First-principles data

zinc bismuth oxide (Zn2Bi2O7) [C2/m] was studied in PET-OMAD-S (machine-learned potential) (remark: without LO-TO splitting), where its highest optical phonon frequency at Γ equals 741 cm^-1. Within SevenNet-0 (machine-learned potential), CaPbSeS [P4mm] (remark: without LO-TO splitting) is found to have a highest optical phonon frequency at Γ of 215 cm^-1. Mo3Al intermetallic [Fm-3m] was studied in EAM (force field) (remark: without LO-TO splitting), where its highest optical phonon frequency at Γ equals 270 cm^-1. dhcp aluminum (+2.25% biaxial strain in the (0001) plane) was studied in DFT (LDA) (remark: without LO-TO splitting), where its highest optical phonon frequency at Γ equals 328 cm^-1. C15 ZrCo2 [Fd-3m] (+0.5% biaxial strain in the (001) plane) was studied in MACE-MPA-0 (machine-learned potential) (remark: without LO-TO splitting), where its highest optical phonon frequency at Γ equals 276 cm^-1. Fe7Si2O12 [C2/c] was studied in MACE-MPA-0 (machine-learned potential) (remark: doubtful; without LO-TO splitting), where its highest optical phonon frequency at Γ equals 761 cm^-1. Within PET-OMat-S (machine-learned potential), manganese cobalt carbide (MnCoC2) [Pm] (remark: without LO-TO splitting) is found to have a highest optical phonon frequency at Γ of 1059 cm^-1. Within SevenNet-0 (machine-learned potential), Zn5HgSiO8 [Immm] (remark: without LO-TO splitting) is found to have a highest optical phonon frequency at Γ of 591 cm^-1. Within DFT-PBEsol, MgGa2GeN4 [Pmm2] (remark: without LO-TO splitting) is found to have a highest optical phonon frequency at Γ of 755 cm^-1. ordered Cd0.25Hg0.25Zn0.5Te [Pm] was studied in PET-OMat-S (machine-learned potential) (remark: without LO-TO splitting), where its highest optical phonon frequency at Γ equals 163 cm^-1. Within DFT-PBEsol, LiCaBN2 [I-4m2] (remark: without LO-TO splitting) is found to have a highest optical phonon frequency at Γ of 1674 cm^-1. beryllium mercury selenide (BeHg4Se5) [I-4] was studied in DFT-PBEsol (remark: without LO-TO splitting), where its highest optical phonon frequency at Γ equals 450 cm^-1.